Task: estimate the GGA-PBE result for a C-for-N substitution (C_N) (next to 3 Mo and 3 Nb) in hexagonal Mo1 N3 Nb2 (P-6m2) (substitution level 1/12) (remark: doubtful: it includes the strain energy of another functional's geometry).
Answer: ΔE_sub 0.57 eV

Task: estimate the PET-OMat-S (machine-learned potential) result for a Nb-for-W substitution (Nb_W) in trigonal Mo1 Se4 W1 (P-3m1) (substitution level 1/6) (remark: doubtful: it includes the strain energy of another functional's geometry).
Answer: ΔE_sub -0.98 eV

Task: estimate the GGA-PBEsol result for B substituting for Si (site 1 of 2) in HfSnSi2O8 (I-4m2) (1 in 6).
Answer: ΔE_sub 3.86 eV

Task: estimate the MACE-MPA-0 (machine-learned potential) result for a Cd-for-Al substitution (Cd_Al) in tetragonal Al2 As1 P1 (P-4m2) (substitution level 1/16).
Answer: ΔE_sub 1.25 eV

Q: What does SevenNet-l3i5 (machine-learned potential) give for a Sb-for-Sn substitution (Sb_Sn) in stannite copper cadmium tin selenide (I-42m) (substitution level 1/4)?
A: The ΔE_sub is 0.74 eV.

Task: estimate the GGA-PBEsol result for a N-for-O substitution (N_O) (site 6 of 6) in trigonal Mg1 O2 Zn1 (P3m1) (substitution level 1/18) (remark: doubtful).
Answer: ΔE_sub 4.44 eV

Q: What does MACE-MPA-0+D3(BJ) (machine-learned potential) give for Pb substituting for In in ScInAl2N4 (I-4) (under -1% of biaxial strain in the (001) plane, 1 in 4)?
A: The ΔE_sub is 1.93 eV.

Q: What does rSCAN give for Ta substituting for W (site 1 of 2) in W3MoSi8 (Cmmm) (1 in 9) (remark: doubtful: it includes the strain energy of another functional's geometry)?
A: The ΔE_sub is -0.02 eV.

Task: estimate the optB88-vdW result for Bi substituting for Se in Ga4TeSeS2 (P3m1) (1 in 4) (remark: doubtful: it includes the strain energy of another functional's geometry).
Answer: ΔE_sub 2.20 eV

Q: What does PET-OMAD-S (machine-learned potential) give for a Sb-for-As substitution (Sb_As) in rhombohedral Al4 As1 P3 (R3m) (substitution level 1/4)?
A: The ΔE_sub is 1.05 eV.

Q: What does PET-OMAD-S (machine-learned potential) give for a S-for-As substitution (S_As) in orthorhombic As1 Nb2 P1 (Imm2) (substitution level 1/9)?
A: The ΔE_sub is -0.93 eV.

Task: estimate the GGA-PBEsol result for a S-for-As substitution (S_As) (site 1 of 3) in rhombohedral As3 In4 P1 (R3m) (substitution level 1/12) (remark: doubtful).
Answer: ΔE_sub -0.17 eV

Q: What does GGA-PBE give for a Ga-for-Al substitution (Ga_Al) in rhombohedral Al1 In1 O3 (R3c) (substitution level 1/8) (remark: doubtful: it includes the strain energy of another functional's geometry)?
A: The ΔE_sub is 3.09 eV.

Q: What does GGA-PBEsol give for a substitutional Zr impurity (Zr_Nb) in cubic niobium (Im-3m) (substitution level 1/32)?
A: The ΔE_sub is 0.31 eV.

Q: What does GGA-PBE give for a Sn-for-Nb substitution (Sn_Nb) (site 2 of 2) in monoclinic La1 Nb2 O8 Y1 (C2) (substitution level 1/4) (remark: doubtful: it includes the strain energy of another functional's geometry)?
A: The ΔE_sub is 6.93 eV.

Task: estimate the MACE-MPA-0 (machine-learned potential) result for a vanadium-for-W substitution in trigonal Se1 Ta1 Te3 W1 (P3m1) (substitution level 1/4) (remark: doubtful: it includes the strain energy of another functional's geometry).
Answer: ΔE_sub -0.39 eV

Q: What does PET-OMat-S (machine-learned potential) give for a Bi-for-Te substitution (Bi_Te) (site 3 of 3) in trigonal Se1 Te3 W2 (P3m1) (substitution level 1/12) (remark: doubtful: it includes the strain energy of another functional's geometry)?
A: The ΔE_sub is 1.26 eV.

Q: What does PET-OMat-S (machine-learned potential) give for a Si-for-As substitution (Si_As) (site 1 of 2) in triclinic Al5 As2 P1 Sb2 (P1) (substitution level 1/6)?
A: The ΔE_sub is 1.52 eV.

Task: estimate the rVV10 result for a Sn-for-Al substitution (Sn_Al) in trigonal Al1 Ge2 Sb1 Te5 (P3m1) (substitution level 1/4).
Answer: ΔE_sub 0.30 eV

Task: estimate the GGA-PBEsol result for Ag substituting for Fe in bcc Fe (Im-3m) (1 in 32).
Answer: ΔE_sub 1.96 eV

Task: estimate the r²SCAN result for a substitutional P impurity (P_Si) in c-silicon (substitution level 1/32) (remark: doubtful: it includes the strain energy of another functional's geometry).
Answer: ΔE_sub 0.28 eV

Q: What does DFT-LDA give for an O-for-N substitution (O_N) (next to 3 Ta and 3 V) in trigonal N3 Nb1 Ta1 V1 (P3m1) (substitution level 1/12)?
A: The ΔE_sub is -1.16 eV.

Q: What does SevenNet-l3i5 (machine-learned potential) give for a Co-for-Si substitution (Co_Si) (site 2 of 3) in tetragonal C1 Si5 (I-4m2) (substitution level 1/45)?
A: The ΔE_sub is -0.80 eV.

Q: What does GGA-PBEsol give for Pb substituting for In (site 2 of 3) in In3Ga4P7 (P1) (1 in 6)?
A: The ΔE_sub is 1.58 eV.

Task: estimate the PBE+D3 result for a P-for-S substitution (P_S) in sulphotsumoite (Bi3Te2S) (substitution level 1/6) (remark: doubtful: it includes the strain energy of another functional's geometry).
Answer: ΔE_sub 1.31 eV

Q: What does MACE-MPA-0+D3(BJ) (machine-learned potential) give for P substituting for S (site 3 of 3) in HfZrSe3S3 (Pm) (1 in 12)?
A: The ΔE_sub is 1.77 eV.

Task: estimate the rev-vdW-DF2 result for O substituting for N (site 4 of 4) in YSc2N3 (P2/m) (1 in 12) (remark: doubtful: it includes the strain energy of another functional's geometry).
Answer: ΔE_sub -3.18 eV

Task: estimate the MACE-MPA-0 (machine-learned potential) result for Nb substituting for Cr in CrCo2Si (Fm-3m) (1 in 8).
Answer: ΔE_sub -0.09 eV

Q: What does PET-OMat-S (machine-learned potential) give for a Pt-for-Fe substitution (Pt_Fe) in trigonal Co1 Fe1 Ni1 (P3m1) (substitution level 1/9)?
A: The ΔE_sub is -0.36 eV.

Q: What does GGA-PBE give for a P-for-S substitution (P_S) in galena (lead(II) sulfide) (Fm-3m) (substitution level 1/16)?
A: The ΔE_sub is 1.82 eV.

Task: estimate the GGA-PBEsol result for an Au-for-Li substitution (Au_Li) in tetragonal Li1 Sb1 (P4/mmm) (substitution level 1/16) (remark: doubtful).
Answer: ΔE_sub 1.37 eV

Q: What does SevenNet-l3i5 (machine-learned potential) give for an In-for-Zn substitution (In_Zn) in trigonal zinc silicon nitride (P3m1) (substitution level 1/9)?
A: The ΔE_sub is 1.01 eV.